Calculated properties

Within r²SCAN with the gap of HSE06, with independent particles, chalcopyrite LiInTe2 (gap: HSE06, wavelength: 248, period: 100, width: 30, height: 150) is found to have a n (film, λ = 248 nm) of 2.58 and a k_film(248 nm) of 1.42.